Calculated properties

With harmonic transition-state theory on r2SCAN+rVV10//rev-vdW-DF2, we obtain for the elementary step CH3NC(CH3)NCH* + * → CH3NC(CH3)NC* + H* on Ru(10-15) (remark: the same calculation in rev-vdW-DF2 missed its lab check on barriers) a log10 of the forward rate constant in s⁻¹ at 200 °C of 11.3, a log10 of the forward rate constant in s⁻¹ at 300 °C of 11.8, a log10 of the forward rate constant in s⁻¹ at 400 °C of 12.1 and a log10 of the backward rate constant in site⁻¹ s⁻¹ at 300 °C and unit coverages of 5.5.

Calculations on Hf(NH3)I3* → Hf(NH2)(HI)I2* on Hf/N-terminated HfN(100) with harmonic transition-state theory on rev-vdW-DF2 (remark: this method missed its lab check on barriers; the program warned about an electronic state) yield a log10 of the forward rate constant in s⁻¹ at 200 °C of -2.2, a log10 of the forward rate constant in s⁻¹ at 300 °C of 0.5, a log10 of the forward rate constant in s⁻¹ at 400 °C of 2.4 and a lg(k_rev/s⁻¹) at 300 °C of 6.7.